Within HISS, Nb7Mo (I4/mmm) is found to have a density of states within about 0.4 eV of the Fermi energy of 1.046 states/eV per atom.

Within v2-sregTM, a neutral H interstitial in Pt3B (P2221) (32-atom cell) is found to have a density of states within about 0.4 eV of the Fermi energy of 0.425 states/eV per atom.

Within HSEsol, a neutral Ge monovacancy (VGe) (3-fold site) in Zr3Ni2Ge4 (C2/m) (supercell of 27 atoms) is found to have a density of states within about 0.4 eV of the Fermi energy of 0.366 states/eV per atom.

Ga substituting for Si (6-fold site) in Sc3Si5 (P31m) (1 in 15) was studied in PBEsol, where its density of states within about 0.4 eV of the Fermi energy equals 0.339 states/eV per atom.